CdZn3Se8 (#148) by PBEsol => mean atomic volume 21.2 Å³/atom
Hf5ScN6 (#12), neutral hafnium monovacancy (site 1 of 3), 36-atom cell by HSE06 => D(E) averaged from about 0.4 eV below to about 0.4 eV above E_F 0.161 states/eV per atom
PdBaS2 (#63), (110)-oriented surface, 17.0 Å film by LDA => conduction band minimum below the vacuum level 3.19 eV
GaCrMgS4 (#74), bromine incorporated on the sulfur sublattice (next to 1 Cr, 2 Ga and 1 Mg), 1 in 16 by PBEsol => energy of substitution 0.24 eV
MgZn3S4 (P-43m), Cl substituting for S, 1 in 16 by r2SCAN => energy of substitution 1.88 eV
GaSBr (#31) by r²SCAN+D3(BJ) => average electron effective mass 0.36 mₑ
PrTeCl (#129), (100)-oriented surface, 4.4 Å film by r2SCAN => net magnetic moment μ 0.67 μB/atom
BaPbOsO6 (P312) by r2SCAN => lattice parameter a 5.687 Å, length of lattice vector c 5.452 Å
La2AsSe (#141), (001)-oriented surface, 6.1 Å film by PBEsol => theoretical band gap 0.00 eV
D022 Pd3V (#139) by PBEsol => lattice parameter a 3.814 Å, length of lattice vector c 7.706 Å; vs observed: a = 3.847, c = 7.753 Å (D022)
Cu3Mg2P (#194), (10-10)-oriented surface, 8.6 Å film by HISS => theoretical band gap 0.00 eV
beta-MgMoO4 (C2/m), Ge substituting for O (site 2 of 5), 1 in 32 by LDA => total magnetization of the cell 2 Bohr magnetons, largest single-site spin moment (m_max) 0.863 Bohr magnetons